Simulation summary

Crystal, Symmetry, Case, Theory, Result
IrCoGe2, Fm-3m, -, PBEsol, largest spin moment on one atom 1.168 μB
K2CuNbSe4, "Fddd, #70", "(010)-oriented surface, 16.7 Å thick", HISS, theoretical smallest direct gap 2.455 eV
HfTi3Al2, P-3m1, "Pb substituting for Al, 1 in 12", r²SCAN, density of states within about 0.4 eV of the Fermi level 0.910 states/eV per atom
Hf4TiZn5, P4/mmm, "(110) surface, 6.8 Å film", PBEsol, theoretical band gap 0.0 eV